compound & symmetry & system & functional & remark & result \\
\hline
TaNbW$_2$S$_8$ & P-6m2, #187 & neutral tungsten-site vacancy, 48-atom cell, from the pure elements & optB88-vdW & doubtful: it includes the strain energy of another functional's geometry & formation energy 5.8 eV \\
ScPd2Ga & Fm-3m & (110) surface, 6.7 Å film & PBEsol+DMFT & - & calculated electronic band gap 0.0 eV \\